Simulation summary

- amorphous In-Ga oxide (In:Ga = 3:1), In atom (neighbours O at 2.08, 2.18, 2.18 and 2.19 Å; H at 1.92 Å; nearest metal In at 3.09 Å; 1.92 Å from the defect) at an O vacancy holding one H (charge +1; as H on metal; the missing O was bonded to 3 In and 1 Ga; nearest metals In at 2.1 Å, In at 2.4 Å, In at 2.5 Å, Ga at 3.2 Å and Ga at 3.4 Å): LAK on r2SCAN geometries (remark: such values missed their lab check, which had only other elements; a learned potential made the glass; includes a lasting rearrangement of the glass) ¹¹⁵In nuclear quadrupole coupling constant (C_Q) -219 MHz, η_Q 0.73